First-principles data

Formula & Space group & Case & Theory & Remark & Result \\
\hline
Mo–Pd pair (neutral atoms, isolated) & - & lowest electronic state found, relative to the separate atoms & scalar-relativistic Hartree-Fock & not checked against measurements & energy relative to the separated atoms at R = 0.3 Å 11341.0 eV; energy relative to the separated atoms at R = 0.35 Å 7800.1 eV; energy relative to the separated atoms at R = 0.4 Å 5401.4 eV; energy relative to the separated atoms at R = 0.45 Å 3817.8 eV; energy relative to the separated atoms at R = 0.5 Å 2790.5 eV; energy relative to the separated atoms at R = 0.6 Å 1595.8 eV \\
Si-H cleavage by HF(aq) in SiH$_{3}$-H & - & 3 further explicit waters, etchant at 1 mol/L, associative path & ωB97M-V/SMD//B3LYP-D4 & this method missed its lab check & gas-phase electronic energy component of the Gibbs free energy of activation at 25 °C 92.7 kJ/mol; ΔΔG‡_solv (continuum model, 25 °C) -56.6 kJ/mol; ΔZPE‡ at 25 °C 8.4 kJ/mol; thermal correction to ΔH‡ at 25 °C (ZPE not included) -1.0 kJ/mol; −TΔS‡ at 25 °C 40.0 kJ/mol \\
a-InGaZnO$_{4}$ at a low density of 5.53 g/cm³ & - & Ga atom (bonded to 4 O; 2.89 Å from the defect) at an O vacancy (charge +2; the missing O was bonded to 2 Ga and 2 Zn; nearest metals Zn at 2.1 Å, Ga at 2.3 Å, Ga at 2.4 Å, Zn at 2.4 Å and Ga at 2.9 Å) & DFT (r2SCAN) & such values missed their lab check; a learned potential made the glass & ⁷¹Ga quadrupole coupling C_Q (eQV_zz/h) -20.2 MHz; quadrupolar asymmetry 0.64 \\
polar orthorhombic (Pca21) ZrO$_{2}$ with Ba on 3.12% of the cation sites and compensating vacancies on 1.56% of the O sites & - & (001) film at +1% biaxial strain, one quasi-random Zr31BaO63 cell, single domain, axis 1 the long one and 3 along the polarization as counted from fluorite & DFT-PBEsol & not checked against measurements & stiffness tensor element c$_{44}$ 77 GPa; stiffness tensor element c$_{55}$ 70 GPa; stiffness tensor element c$_{66}$ 98 GPa \\
hydroxylated monoclinic HfO2(-111), with 2.3 terminal OH and 2.3 bridging OH per nm² & - & surface Hf atom (bonded to 7 O; 1.8 Å below the adsorbate-free surface's top heavy atom) beside reacted EtCOOH (split into C3H5O2 (on Hf) and H (on O)), coverage 0.76 per nm² & PBEsol ΔSCF on r2SCAN+rVV10 geometries & its lab check passed, but had no case like this; other products may be lower; less sure for a transition metal in a compound & binding energy offset of the hafnium 4f7/2 photoemission peak from the substrate's own peak 0.15 eV \\
a single Mo adatom on bare NiSi(010), in the setting Pnma, whose b is the shortest axis & - & including any reaction with the surface & r2SCAN+rVV10 & this method missed its lab check; it reacts with the surface, and a lower structure may well be missing; the thin slab distorts; the surface is metastable, as it has a lower form & E$_{bind}$ vs. free atom (> 0 if bound) 5.26 eV \\
Ti–Hf pair (neutral atoms, isolated) & - & lowest electronic state found, spin-unrestricted & scalar-relativistic r2SCAN & - & expectation value of the total spin-squared operator S² at r = 0.3 Å 0.00; expectation value of the total spin-squared operator S² at r = 0.35 Å 0.00; expectation value of the total spin-squared operator S² at r = 0.4 Å 0.00; expectation value of the total spin-squared operator S² at r = 0.45 Å 0.00; expectation value of the total spin-squared operator S² at r = 0.5 Å 0.00; expectation value of the total spin-squared operator S² at r = 0.6 Å 0.00 \\
amorphous SiO$_{2}$ with a surface OH density of 4.1 nm⁻² & - & C atom (in a molecule with no bond to the surface; bonded to 3 H and C; one of 2 alike) of intact adsorbed acetone, coverage 0.69 per nm² & PBEsol ΔSCF on r2SCAN+rVV10 geometries & its lab check passed, but had no case like this; one small patch, and a learned potential made the glass; the surface is metastable, as it has a lower form; at best metastable, as a reacted form is lower & E$_{B}$(C 1s) (adsorbate-free surface E$_{vac}$ = 0, calibrated to one experimental line) 290.99 eV \\
O-deficient site (V_O) with added Cl close to the a-HfO$_{2}$/a-InGaZn$_{4}$O$_{7}$ interface & - & 0.6 Å into the amorphous InGaZn4O7 from interface 1 & hybrid DFT (HSE06) & one site in one model; a nearby site is lower; a lower state of another sort isn't counted; includes a wider rearrangement of the stack; a lower structure may be missing; not checked against measurements & Cl binding energy with E$_{F}$ at the valence band edge of a-InGaZn$_{4}$O$_{7}$ (free-atom reference, positive = bound) 0.40 eV; Cl binding energy with E$_{F}$ at midgap of a-InGaZn$_{4}$O$_{7}$ (free-atom reference, positive = bound) 1.64 eV; chlorine binding energy (positive when bound, relative to the free atom) for E$_{F}$ at the bottom of the conduction band of amorphous InGaZn$_{4}$O$_{7}$ 2.87 eV \\
Al$_{4}$Zr$_{2}$C$_{5}$ & R$\bar{3}$m, No. 166 & r2SCAN structure & PBEsol + Boltzmann transport with a constant mean free path & the same calculation in r2SCAN missed its lab check; so anisotropic that a polycrystal's value can lie far from the mean & apparent Hall density at T = 295 K based on the magnitude of the average R$_{H}$ 0.808 ×10²² cm⁻³; Hall mobility per nm of mean free path at 295 K 2.24 cm2/V·s \\
[MoO$_{2}$(C$_{4}$H$_{3}$O$_{5}$)(OH)]²⁻ in aqueous solution & - & distorted octahedral, singlet, ligand bound by 1 alcohol O and 2 carboxyl O; ligand, in any protonation state: L-malate & B3LYP-D4/C-PCM with no outer waters & - & bond length from Mo to the ligand's alcohol O 1.943 Å; d$_{min}$(Mo–O_carboxyl) 2.281 Å; Mo–O(ligand carboxyl) bond length (max.) 2.287 Å; Mo–O distance (terminal oxo) 1.723 Å; d(Mo–OH) 1.936 Å \\
the gas-phase dissociative ionization e⁻ + SiCl2(OtBu) → SiCl2⁺ + OtBu + 2 e⁻ & - & - & B2GP-PLYP-D3(BJ)//ωB97X-D3(BJ) & not checked against measurements & thermodynamic energy threshold E$_{thr}$ at 0 K 12.73 eV \\